DFT results

At the PET-OMAD-S (machine-learned potential) level, BeHg3S4 [I-42m] (+1% (001) biaxial strain, out-of-plane dimension fixed) shows a strain energy of 1.891 meV atom⁻¹ and a half-trace of the in-plane stress tensor (compression negative) of 1.361 GPa. At the PET-OMat-S+D3(BJ) (machine-learned potential) level, Sn3PtS6Se2 [P3m1] (-2.4% strain applied along the [11-20] axis) shows a strain energy of 4.801 meV atom⁻¹ and a σ (uniaxial, tension positive) of -2.940 GPa. According to GFN1-xTB (tight binding), α-titanium [P63/mmc] ((10-10) in-plane biaxial strain of +2.4%) has a strain energy of 16.50 meV atom⁻¹ and a half-trace of the in-plane stress tensor (compression negative) of 5.341 GPa. At the DFT-r2SCAN level, ordered PbSe0.8Te0.2 [R-3m] (+2% (0001) biaxial strain, out-of-plane dimension fixed) shows a strain energy of 8.063 meV atom⁻¹ and a half-trace of the in-plane stress tensor (compression negative) of 2.031 GPa. According to DFT-r2SCAN, yttrium oxyselenide (Y2O2Se) [P-3m1] ((0001) in-plane biaxial strain of +1.2%) has a strain energy of 3.262 meV atom⁻¹ and a half-trace of the in-plane stress tensor (compression negative) of 2.595 GPa. At the LAK level, Al6N5P [P31m] ((0001) in-plane biaxial strain of -1.2%) shows a strain energy of 4.706 meV atom⁻¹ and a half-trace of the in-plane stress tensor (compression negative) of -5.169 GPa. According to PET-OMAD-S (machine-learned potential), Cu3Si2 [R-3m] (+3.38% shear strain between [0001] and [1-100]) has a strain energy of 2.403 meV atom⁻¹ and a shear stress τ of 1.906 GPa. According to DFT-PBEsol, Cu3AgCl4 [I-42m] (-1.6% biaxial strain in the (001) plane) has a strain energy of 0.807 meV atom⁻¹ and a half-trace of the in-plane stress tensor (compression negative) of -0.401 GPa. According to DFT-PBEsol, BeTe [F-43m] (+2.25% shear strain between [110] and [001]) has a strain energy of 1.754 meV atom⁻¹ and a shear stress τ of 1.132 GPa. According to N12, cadmium silicon phosphide chalcopyrite (+1% strain applied along the [100] axis) has a strain energy of 0.490 meV atom⁻¹ and a σ (uniaxial, tension positive) of 0.860 GPa. At the DFT (LDA) level, ZrO2 [P42/nmc] (+2% uniaxial strain along [001], other dimensions held) shows a strain energy of 3.977 meV atom⁻¹ and a σ (uniaxial, tension positive) of 6.469 GPa. At the mBEEF level, wurtzite BeSe [P63mc] (-1.5% biaxial strain in the (11-20) plane) shows a strain energy of 4.797 meV atom⁻¹ and a half-trace of the in-plane stress tensor (compression negative) of -2.951 GPa. According to mBEEF, cassiterite (tin dioxide) (+3.6% [001] uniaxial strain, lateral dimensions fixed) has a strain energy of 17.70 meV atom⁻¹ and a σ (uniaxial, tension positive) of 14.30 GPa. At the rVV10 level, AlInSi2S6 [Cm] (+2.4% uniaxial strain along [100]) shows a strain energy of 1.565 meV atom⁻¹ and a σ (uniaxial, tension positive) of 0.911 GPa. According to PET-MAD-S 1.6+D3(BJ) (machine-learned potential), GaAl2P3 [I-4m2] ((001) in-plane biaxial strain of +2%) has a strain energy of 6.090 meV atom⁻¹ and a half-trace of the in-plane stress tensor (compression negative) of 2.367 GPa. According to r2SCAN+rVV10, SnBi2Se2Te2 [R3m] (+1.6% (0001) biaxial strain, out-of-plane dimension fixed) has a strain energy of 4.853 meV atom⁻¹ and a half-trace of the in-plane stress tensor (compression negative) of 1.504 GPa. According to DFT-PBEsol, ScSbO4 [Cmmm] (-3% biaxial strain in the (010) plane) has a strain energy of 41.18 meV atom⁻¹ and a half-trace of the in-plane stress tensor (compression negative) of -19.49 GPa. According to DFT (LDA), ZrMnCoGe [F-43m] ((001) in-plane biaxial strain of +3%) has a strain energy of 26.47 meV atom⁻¹ and a half-trace of the in-plane stress tensor (compression negative) of 10.59 GPa. According to DFT-PBEsol, InGaAl3N5 [R3m] ((0001) in-plane biaxial strain of +3%) has a strain energy of 24.56 meV atom⁻¹ and a half-trace of the in-plane stress tensor (compression negative) of 10.91 GPa. At the DFT-PBEsol level, Ba2Cu2Cd2S5 [C2/m] (+2% uniaxial strain along [001]) shows a strain energy of 1.481 meV atom⁻¹ and a σ (uniaxial, tension positive) of 0.998 GPa. According to PET-OMat-S (machine-learned potential), Mn2NiPt9 [P-3m1] ((0001) in-plane biaxial strain of +0.8%) has a strain energy of 1.894 meV atom⁻¹ and a half-trace of the in-plane stress tensor (compression negative) of 2.488 GPa. According to DFT-PBEsol, ordered AlP0.75As0.25 [P-4m2] (-1.6% strain applied along the [100] axis) has a strain energy of 2.069 meV atom⁻¹ and a σ (uniaxial, tension positive) of -1.945 GPa. According to PET-OMat-S (machine-learned potential), ordered Hf1.5Zr0.5Sn [P-4m2] (-1.5% (001) biaxial strain, out-of-plane dimension fixed) has a strain energy of 5.824 meV atom⁻¹ and a half-trace of the in-plane stress tensor (compression negative) of -2.878 GPa. At the rev-vdW-DF2 level, Cu2TeBr6 [R-3] (-2.4% strain applied along the [1-100] axis) shows a strain energy of 1.783 meV atom⁻¹ and a σ (uniaxial, tension positive) of -0.824 GPa. At the MACE-MPA-0 (machine-learned potential) level, ordered Al1.5In0.5S3 [Cm] ((001) in-plane biaxial strain of +2%) shows a strain energy of 4.452 meV atom⁻¹ and a half-trace of the in-plane stress tensor (compression negative) of 1.320 GPa. According to BEEF-vdW, SrCa3S4 [P4/mmm] (+1.5% uniaxial strain along [110], other dimensions held) has a strain energy of 1.701 meV atom⁻¹ and a σ (uniaxial, tension positive) of 1.543 GPa. According to DFT-PBEsol, MgCd4S2Se3 [Imm2] (+3% biaxial strain in the (001) plane, other dimensions held) has a strain energy of 16.08 meV atom⁻¹ and a half-trace of the in-plane stress tensor (compression negative) of 3.070 GPa. According to DFT-r2SCAN, MgCd3Te4 [P3m1] (-1% uniaxial strain along [1-100]) has a strain energy of 0.413 meV atom⁻¹ and a σ (uniaxial, tension positive) of -0.376 GPa. At the PET-OMat-S (machine-learned potential) level, Ti6HfNb2In3 [Cmmm] ((001) in-plane biaxial strain of -1.2%) shows a strain energy of 1.847 meV atom⁻¹ and a half-trace of the in-plane stress tensor (compression negative) of -1.368 GPa. At the rev-vdW-DF2 level, Cd5HgSe4Te2 [P3m1] (+4.5% [11-20] uniaxial strain, lateral dimensions fixed) shows a strain energy of 10.90 meV atom⁻¹ and a σ (uniaxial, tension positive) of 2.370 GPa. At the PET-MAD-S 1.6 (machine-learned potential) level, Al4N3P [P-43m] ((001) in-plane biaxial strain of +1.5%) shows a strain energy of 4.515 meV atom⁻¹ and a half-trace of the in-plane stress tensor (compression negative) of 3.726 GPa. According to DFT-PBEsol, ZnAlAsSe [R3m] ((0001) in-plane biaxial strain of -1.5%) has a strain energy of 5.133 meV atom⁻¹ and a half-trace of the in-plane stress tensor (compression negative) of -2.260 GPa.